Computed values

- YPt2Sn (P63/mmc), (10-10) surface: r²SCAN surface energy σ 1.43 J m⁻²
- gamma-Ti3O5(10-1) slab: r2SCAN+rVV10 surface energy σ 1.33 J m⁻²
- CoCdIn2(111) slab (#136), without spin polarization: RPBE surface energy σ 0.63 J m⁻²
- ZrCo2B2(001) slab (#139), without spin polarization: r²SCAN surface energy σ 2.67 J m⁻²
- Ba2NiSi3(21-30) slab (#189), without spin polarization: r²SCAN surface energy σ 0.78 J m⁻²
- In2Sn5Bi2 (C2/m), (100) surface: r2SCAN+rVV10 (remark: perhaps lowered by a distortion) surface energy σ 0.28 J m⁻²
- Sc4Ti3SnO14(21-31) slab (#166): r²SCAN (remark: perhaps lowered by a distortion) surface energy σ 0.93 J m⁻²
- CsNdO2 (P63/mmc), (0001) surface, another cut: r²SCAN (remark: may be polar) surface energy σ 1.56 J m⁻²
- MgCoAl4 (Cmcm), (112) surface: r²SCAN surface energy σ 1.23 J m⁻²
- güggenite (Cu2MgO3), (031) face: r²SCAN surface energy σ 1.11 J m⁻²
- ordered AgGaTe0.5Se1.5(20-1) slab (#5): r²SCAN surface energy σ 0.33 J m⁻²
- ordered BeCdSn2As0.125P3.875(101) slab (#1): r²SCAN surface energy σ 0.83 J m⁻²
- ZrGe2(131) slab (#63): r²SCAN surface energy σ 1.27 J m⁻²
- ordered Ba0.75Ca0.25O(011) slab (#38): r²SCAN (remark: may be polar) surface energy σ 0.47 J m⁻²
- Tl3GdBr6 (C2), (22-1) surface: r2SCAN+rVV10 surface energy σ 0.20 J m⁻²
- PrPtBi (F-43m), (100) surface: r2SCAN+rVV10 surface energy σ 1.21 J m⁻²